First-principles data

chalcopyrite LiInSe2 (I-42d)
functional: r²SCAN
cell volume per atom: 26.3 Å3/atom

Cs3AuPb4 (Pmmn)
functional: HSEsol
cell volume per atom: 43.8 Å3/atom

spinel Y₂MgSe₄
functional: HSE06
calculated bandgap: 2.18 eV

MgNi₂O₄ (I4₁/amd)
functional: HSE06
ΔHf: -1.59 eV/atom